First-principles data

crystal & symmetry & case & theory & volume [A^3/atom] \\
\hline
Co$_3$Ge$_2$S$_2$ & R$\bar{3}$m, rhombohedral & uniaxially strained by -2.4% along [0001] & DFT (PBEsol) & 13 \\